{"formula": "monoclinic Sc3PtSi3", "sg": "C2/m, monoclinic", "xc": "DFT (r2SCAN)", "unscreened intraband plasma energy [eV]": 2.60, "minimum unscreened plasma energy over polarizations [eV]": 2.33, "position of the lowest plasmon resonance [eV]": 16.60, "absorptance averaged over the solar spectrum in the opaque limit [%]": 49, "light transmittance τv of a 10 nm layer [%]": 29, "hyperbolic window width [eV]": 0.00}
{"formula": "orthorhombic CaYIr2Al", "sg": "Imm2, orthorhombic", "xc": "DFT (r2SCAN)", "unscreened intraband plasma energy [eV]": 3.94, "minimum unscreened plasma energy over polarizations [eV]": 2.98, "position of the lowest plasmon resonance [eV]": 6.95, "−ε1/ε2 at 633 nm": 0.01, "absorptance averaged over the solar spectrum in the opaque limit [%]": 48, "light transmittance τv of a 10 nm layer [%]": 36}
{"formula": "Tb3Ir4Ge13", "sg": "Pm-3n", "xc": "DFT (r2SCAN)", "DOS at the Fermi level (SOC included) [per eV per atom]": 0.33}
{"formula": "YPdZn", "sg": "Pnma", "xc": "DFT (r2SCAN)", "n(Y 4d) per atom summed over filled states": 2.2, "barycentre of the filled part of the Y 4d band referenced to the Fermi energy [eV]": -2.36, "n(Pd 4d) per atom summed over filled states": 9.4, "barycentre of the filled part of the Pd 4d band referenced to the Fermi energy [eV]": -3.53, "n(Zn 3d) per atom summed over filled states": 10, "barycentre of the filled part of the Zn 3d band referenced to the Fermi energy [eV]": -7.29}
{"formula": "rhombohedral Ca2Ni15Zn2", "sg": "R-3m, rhombohedral", "xc": "DFT (r2SCAN)", "bulk modulus B [GPa]": 148}
{"formula": "InNb4S8", "sg": "F-43m", "xc": "DFT (r2SCAN)", "dip position in the reflection spectrum [nm]": 720, "reflectivity at the bottom of the spectral dip [%]": 27}
{"formula": "MgAgSn2", "sg": "P4/mmm", "case": "119Sn Mössbauer spectrum", "xc": "DFT (r2SCAN)", "tin isomer shift referenced to SnO2 or CaSnO3 [mm/s]": 2.56, "nuclear quadrupole splitting of Sn [mm/s]": -0.67, "principal component of the electric field gradient at the tin site [×10²¹ V/m²]": 7.93, "ηQ(Sn)": 0.40}
{"formula": "CrRh4AuGa2", "sg": "P4/mmm", "xc": "DFT (r2SCAN)", "principal component of the electric field gradient at the chromium site [×10²¹ V/m²]": -1.23, "ηQ(Cr)": 0.00, "magnitude of e²qQ/h at the Cr site [MHz]": 4.46, "highest-frequency Cr NQR line [MHz]": 2.23, "principal component of the electric field gradient at the rhodium site [×10²¹ V/m²]": -5.44, "ηQ(Rh)": 0.18}